Task: estimate the HSE06 (partly with r2SCAN force constants) + T-matrix and Boltzmann transport result for Cd on Si's site in zinc-blende GeSi [F-43m] (ordered model, charge -2, no free-carrier scattering, 1e20 defects/cm³) (remark: the same calculation in r2SCAN missed its lab check on dopants that give free carriers; the real, disordered material conducts heat much less well).
Answer: lattice thermal conductivity κ_L at 300 K for a boundary mean free path of 20 nm 7.62 W m⁻¹ K⁻¹, lattice thermal conductivity κ_L at 300 K for a boundary mean free path of 100 nm 14.9 W m⁻¹ K⁻¹ and lattice thermal conductivity κ_L at 300 K for a boundary mean free path of 1000 nm 24.5 W m⁻¹ K⁻¹

Q: What does HSE06 give for a Mg-for-Ga substitution neighboring a Ga interstitial in β-gallia (charge +1, spin 1/2, on the Ga site with 6 O at a mean 2.00 Å, about C1 symmetry, nucleus: O with 3 Ga at 1.82 to 1.84 Å, 1.82 Å from the atom with the most spin) (remark: this charge is never the stable one)?
A: The ¹⁷O isotropic hyperfine coupling constant is -88.3 MHz, the anisotropic ¹⁷O hyperfine coupling constant b (A∥ = a + 2b) is -7.96 MHz, the ¹⁷O quadrupole coupling constant is 6.20 MHz, the asymmetry of the EFG tensor is 0.01, the Voronoi spin population of the atom is 0.057 electrons and the N_s↑ − N_s↓ in the atom's PAW sphere is 0.010 electrons.

Q: What does r2SCAN+rVV10 give for substoichiometric polar Pca2_1 ZrO2 with uncompensated oxygen vacancies occupying 3.12% of the O sublattice (clamped to the polar phase's (111) plane at -2% biaxial strain, in its own lowest orientation, Zr32O62 cell)?
A: The V per cation is 32.93 Å^3 and the average biaxial film stress σ_f (compressive negative) is -8.4 GPa.

Q: What does r2SCAN give for an O atom (neighbours Ga at 1.90 Å (which has 4 O), In at 2.10 Å (5 O), In at 2.21 Å (5 O)) in amorphous In-Ga-O with In:Ga = 2:1 (defect-free, quenched sample 3) (remark: not checked against measurements; a learned potential made the glass)?
A: The initial-state O 1s core-level shift (CLS) from the mean O binding energy in the defect-free film is -0.20 eV.

Q: What does HISS give for Zn on Ge's site in rutile GeO2 [P42/mnm] (net spin 1 μB at charge -1 and 0 μB at charge -2) (remark: such values missed their lab check)?
A: The Franck–Condon energy E_FC in final charge state -1, from the ground-state geometry of initial charge state -2 is 0.77 eV, the Huang–Rhys factor in charge state -1, starting from the geometry of charge state -2 is 11, the effective phonon energy at charge -1, -1/-2 configuration coordinate is 62 meV, the Franck–Condon energy E_FC in final charge state -2, from the ground-state geometry of initial charge state -1 is 0.83 eV, the Huang–Rhys factor in charge state -2, starting from the geometry of charge state -1 is 11 and the effective phonon energy at charge -2, -1/-2 configuration coordinate is 66 meV.

Task: estimate the r2SCAN on HSE06 geometries result for Ga on Al's site next to a vacancy of O in θ-Al2O3 [C2/m] (charge +1, spin 1/2, on the Al site with 4 O at a mean 1.77 Å and the O site with 3 Al at a mean 1.83 Å, about Cs symmetry, nucleus: O with 4 Al at 1.85 to 2.00 Å, 4.05 Å from the atom with the most spin) (remark: this charge is never the stable one; the sign means little, as η is near 1).
Answer: ¹⁷O quadrupole coupling constant -1.89 MHz

Q: What does HSE06 (partly with r2SCAN force constants) + T-matrix and Boltzmann transport give for an Au-for-In substitution in ZB indium(III) arsenide (neutral, 2 unpaired electrons, 1e20 defects/cm³) (remark: the same calculation in r2SCAN missed its lab check; leaves out scattering by the defect's spin or reorientation; from a small supercell, whose images affect the defect strongly)?
A: The average phonon-defect scattering rate at 0.5 THz is 2.1 ns⁻¹, the average phonon-defect scattering rate at 1 THz is 200 ns⁻¹, the average phonon-defect scattering rate at 1.5 THz is 64 ns⁻¹ and the average phonon-defect scattering rate at 2 THz is 62 ns⁻¹.

Q: What does PBEsol give for the band of the Si-O stretch of OH bonded to Si (mixed with the motion of the slab's own bonds; bend of OH bonded to Si; 7 modes per cell) at the reacting site after the step O-H* + RuCpEt(CO)2 → O-Ru(C5H5)(CO)2* + C2H6 on α-cristobalite SiO2(101) slab bearing 4.9 single silanols (≡Si-OH) per square nanometer of surface (1.6 nm² cell) (remark: such values missed their lab check in r2SCAN+rVV10; the product may have lower forms)?
A: The intensity-weighted mean harmonic frequency is 904 cm^-1.